reaction Mo(PhEt)2* → Mo(cyclo[C(CHCH3)CHCHCHCHCH])(PhEt)* + H* on Mo(110) precovered with 9.1 CO per nm², 1.75 nm² cell, PhEt: ethylbenzene / harmonic transition-state theory on rev-vdW-DF2 (remark: this method missed its lab check on clean surfaces' barriers; any barrier to entering the layer is left out; may be too fast, as any rise to the separated fragments isn't counted) / log10 of the reactive sticking probability at 300 °C, assuming no blocking by the layer: 0.0
transition state for the gas-phase ligand-exchange reaction Mo(CH$_2$CHCH$_2$)$_4$ + AlH$_3$ → MoH(CH$_2$CHCH$_2$)$_3$ + AlH$_2$(CH$_2$CHCH$_2$), spin multiplicity 1, reaction step 1/2 / ωB97X-D3(BJ) / imaginary frequency ν‡ (absolute value): 104 cm^-1 / Σq_Hirshfeld (atoms of reactant 1): 0.29 e
wurtzite AlN (P63mc), Sc on Al's site next to Ti on Al's site, charge 0, spin 1/2, about Cs symmetry, nucleus: Al with 4 N at 1.88 to 1.91 Å, 3.02 Å from the atom with the most spin / r2SCAN on HSE06 geometries (remark: the isotropic part lacks core polarization) / isotropic ²⁷Al HFCC: 29.6 MHz / ²⁷Al dipolar hyperfine coupling b (A$_∥$ = a$_{iso}$ + 2b): 1.18 MHz
amorphous In-Ga oxide (In:Ga = 1:1), Ga atom (bonded to 4 O at 1.77 to 1.90 Å), defect-free, quenched sample 5 / DFT (r2SCAN) (remark: such values missed their lab check; a learned potential made the glass) / ⁷¹Ga NMR quadrupolar coupling parameter C_Q: 25.3 MHz / electric-field-gradient (EFG) asymmetry η: 0.36
interstitial C at the coincidence interface of Si-terminated CoSi2(111) with two sheets of graphene, most stable interstitial site that displaces no host atom, one solute atom per 1.10 nm², matched at 3:7 surface cells, rotated by 10.9°, graphene strained by 0.1% and 0.1% / r2SCAN+rVV10 (remark: not checked against measurements; an idealized interface, with no sites tried inside the graphene; it's nearly two separate defects in one place) / segregation energy from its most stable form, which pushes one Co off its site into an interstice, in bulk CoSi2 (negative if bound): -0.50 eV
alpha-BeO, H$_{i}$ center, net magnetization 0 μB (q = +1), 1 μB (q = 0), metastable geometry for q = +1 / DFT (r2SCAN) (remark: one charge is never the lowest (negative U); one vibration describes it poorly; from an extrapolated curve; such barriers missed their lab check, and real ones can be far lower) / classical electron-capture energy barrier from the crossing of the configuration-coordinate curves, initial charge +1: 0.03 eV / electron capture barrier from Marcus theory (initial charge state +1): 0.00 eV
baddeleyite (ZrO$_2$), F$_{O}$-Ga$_{Zr}$, charge -1, spin 1/2, on the O site with 3 Zr at a mean 2.09 Å, about C1 symmetry, nucleus: O with 3 Zr at 2.10 to 2.20 Å and 1 Ga at 2.27 Å, 2.27 Å from the atom with the most spin / PBEsol on HSE06 geometries (remark: this charge is never the stable one; the sign means little, as η is near 1) / quadrupolar coupling constant χ of oxygen-17: 0.82 MHz
bare bixbyite In2O3(111), reaction MoO2Cl2 → MoO2Cl* + Cl* (dissociative adsorption), slab model with a 1.78 nm² lateral cell / rev-vdW-DF2//r2SCAN+rVV10 (remark: not checked against measurements; the product has a lower form) / reaction energy from separated reactants to product: -2.27 eV / energy change from the separated reactants to the product, at the best site located: -2.55 eV